First-principles data

crystal	space group	case	functional	result
ordered AuGa₀.₅Al₀.₅S₂	I4̄, #82	at 6 GPa	HSE06@PBE	theoretical minimum direct band gap 1.468 eV
L10 CoPt	P4/mmm	spins ferromagnetic	DFT-PBE	formation energy per atom -0.1 eV atom⁻¹